Calculated properties

TaSi₂ film grown by thermal ALD from sequential TaI₅ and SiH₃N(CH₃)₂ exposures, in that order, on Si-terminated TaSi₂(101̄2), doses: 10 Pa for 2 s then 100 Pa for 10 s, with 5 s purges
functional: a mean-field microkinetic model on r2SCAN+rVV10//rev-vdW-DF2 (worse than guessing on published processes)
remark: this model missed its lab check; growth from the precursor alone may be false; some by-products' volatility is assumed; saturation is unsure, as dense layers rebuild the surface; no growth of TaSi2, with solid TaC favoured; that may be false, as this functional puts deposition too far uphill; not yet steady
net GPC (Si, 100 °C): 0.0094 atoms/nm²
net GPC (Ta, 100 °C): 0.00 atoms/nm²

thermal TiSi₂ ALD (first pulse: Ti(C₆H₆)₂, second pulse: Si₃H₈, substrate: Si-terminated TiSi₂(111), Strukturbericht C54), doses: 10 Pa for 2 s then 100 Pa for 10 s, with 5 s purges
functional: a mean-field microkinetic model on optB88-vdW//rev-vdW-DF2 (worse than guessing on published processes)
remark: this model missed its lab check; the model has no sink for the precursor's carbon, so any that stays limits growth; saturation is unsure, as dense layers rebuild the surface; no growth of TiSi2, with solid C favoured; that may be false, as this functional puts deposition too far uphill
net GPC (Si, 400 °C): 0.00 atoms/nm²
net GPC (Ti, 400 °C): 0.00 atoms/nm²